Calculated properties

Task: estimate the r²SCAN result for hexagonal FeNb₄S₈ (space group P6₃/mmc, no. 194).
Answer: relative change in magnetic moment per unit volumetric strain, (dM/M)/(dV/V) 0.12 and bulk modulus −V(∂P/∂V) 76.7 GPa

Q: What does r²SCAN give for monoclinic Ta₂O₃(SO₃)₂ (space group P2₁/c, no. 14)?
A: The atomic volume is 14.0 Å³ per atom.

Q: What does r²SCAN give for orthorhombic NiAuGa (space group Cmcm, no. 63)?
A: The bandwidth of hyperbolic dispersion is 0.00 eV and the mean interband ε″ (800–2500 nm) is 37.

Q: What does r2SCAN+U give for Ba4CaMn2MoO12 (space group R3m)?
A: The EFG Vzz (Ca) is -0.27 ×10²¹ V/m², the electric field gradient asymmetry η at the calcium nucleus is 0.00, the Ca quadrupolar coupling magnitude is 0.269 MHz, the position of the highest-frequency peak in the calcium NQR spectrum is 0.058 MHz, the EFG Vzz (Mo) is 3.35 ×10²¹ V/m² and the electric field gradient asymmetry η at the molybdenum nucleus is 0.00.

Task: estimate the r²SCAN result for monoclinic PbP₂O₇ (space group P2₁, no. 4).
Answer: electron eff. mass (21° off the (100) normal) 0.54 m₀, electron effective mass along b 0.58 m₀ and me* (6° from [101̄]) 1.3 m₀

Task: estimate the r²SCAN result for B2 HfOs.
Answer: imaginary part of the dielectric constant due to interband transitions at 0.5 eV 1.4, imaginary part of the dielectric constant due to interband transitions at 0.75 eV 2.1, imaginary part of the dielectric constant due to interband transitions at 1 eV 13, imaginary part of the dielectric constant due to interband transitions at 1.25 eV 16, imaginary part of the dielectric constant due to interband transitions at 1.5 eV 15 and imaginary part of the dielectric constant due to interband transitions at 2 eV 17

Task: estimate the r²SCAN result for Ti6CoPd5 (space group C2/m).
Answer: max. atomic-sphere spin moment ms 1.49 μB

Task: estimate the r2SCAN+U result for tetragonal CrSnO₄ (space group I4̄m2, no. 119).
Answer: atomic volume 12.1 Å³ per atom

Task: estimate the r2SCAN shifted to the HSE06 gap result for monoclinic Li₂TiSe₃ (space group C2/m, no. 12).
Answer: nb(589 nm) 2.61, refractive index for 589 nm light polarised at an angle of 4° to the a-axis 2.65 and refractive index at 589 nm for light polarized nearly perpendicular to the ab plane 3.38

Task: estimate the r²SCAN result for PbHg2O4 (space group C2/m).
Answer: convex hull distance ΔE_hull 27 meV/atom, crystal binding energy relative to isolated atoms 2.78 eV atom⁻¹, calculated density 10.18 g cm⁻³ and SOC-corrected formation energy -0.586 eV atom⁻¹

Task: estimate the r2SCAN+rVV10 result for monoclinic C₁₆H₁₄Cu₂I₂N₄S₂ (space group P2₁/c, no. 14).
Answer: ΔE(VB1–VB2) 0.00 eV

Task: estimate the HSE result for monoclinic Cu₂Cr₂O₇ (space group C2/c, no. 15).
Answer: theoretical electronic band gap 1.38 eV